Simulation summary

Calculations on an O atom (of a hydroxyl; neighbours Zn at 1.95 Å (which has 4 O), Zn at 2.24 Å (5 O), In at 2.25 Å (6 O); H at 0.967 Å; 0.97 Å from the defect) at interstitial H (charge -1; as a hydroxyl; nearest metals Zn at 2.4 Å, Zn at 2.4 Å, In at 2.5 Å, Ga at 2.6 Å and In at 2.6 Å) in amorphous InGaZnO4 quenched at 270 K/ps with HSE06 on r²SCAN geometries (remark: such values missed their lab check; a learned potential made the glass; metals trap two of the electrons, and in HSE06 such forms are almost never as stable as charge +1) yield a quadrupole coupling C_Q of ¹⁷O of -6.23 MHz and a field-gradient asymmetry η of 0.28.